{"formula": "roquesite (InCuS2)", "case": "(110) surface plane, 7.9 Å slab", "xc": "PBE", "VBM depth below vacuum [eV]": 5.10, "lab value": "InCuS2 (I-42d): ionisation energy 5.05 eV"}
{"formula": "LuF3", "sg": "P-3m1", "case": "(11-20) surface plane, 5.8 Å slab", "xc": "PBEsol", "VBM depth below vacuum [eV]": 7.52}
{"formula": "MgZnO2", "sg": "P3m1", "case": "(11-20) surface, 4.9 Å film", "xc": "LDA", "VBM depth below vacuum [eV]": 5.96}
{"formula": "rocksalt CsCl", "sg": "Fm-3m", "case": "(001) surface plane, 10.3 Å slab", "xc": "PBEsol", "VBM depth below vacuum [eV]": 5.84, "lab value": "CsCl (Pm-3m): ionisation energy 7.71 eV (photoelectric threshold)"}